Calculated properties

With r2SCAN, contact part, we obtain for Fe<sub>2</sub>ThSiC in Cmcm, #63 (element: Fe) a contact contribution to the magnetic hyperfine field at the Fe site of 3.4 T.